cesium manganese sulfide (Cs4MnS4) (P-1) (compare: mixture) was studied in PBE against the same mixture, where its PBE energy relative to the mixture of competing phases equals 67 meV per atom.